Simulation summary

(001) ScSiTi surface (space group No. 129), d_slab = 21.5 Å
functional: optPBE-vdW
specific surface energy: 1.12 J m-2